Simulation summary

[transition-state theory on rev-vdW-DF2//r²SCAN+rVV10 (no better than guessing on published processes)] bare TiN(100) versus amorphous Al2O3 with 7.2 OH per nm², initial uptake of MoO2Br2 after the inhibitor aniline (100 Pa; a layer with a one-molecule gap in each cell wherever it stays), precursor at 10 Pa (remark: this method missed its lab check on sticking probabilities; first steps on ideal surfaces, not a film's selectivity; one patch of a glass that a learned potential made; the slab has a lower form; this approach missed its lab check on selectivity; uptake on TiN(100) may be too high): decades of uptake selectivity, TiN(100) over Al2O3, at 250 °C = 0.0